Computed values

When Ni3RuSi2 (P-6m2) is calculated with PET-OMat-S (machine-learned potential) (remark: without LO-TO splitting), the highest optical phonon frequency at Γ is 419 1/cm.

When Co2FeMn3Ni6 (Pmm2) is calculated with MACE-MPA-0 (machine-learned potential) (remark: without LO-TO splitting), the highest optical phonon frequency at Γ is 261 1/cm.